crystal, symmetry, case, theory, volume per atom [Å^3/atom]
SnHfCd4O8, P2/m, under 2.5 GPa, DFT-PBE, 13.1